First-principles data

At the r²SCANh level, Cu2MgSiSe2S2 [C2] shows a high-frequency dielectric constant of 6.02, a lowest optical phonon frequency at Γ of 74 cm-1 and a maximum zone-center phonon frequency with LO-TO splitting of 528 cm-1.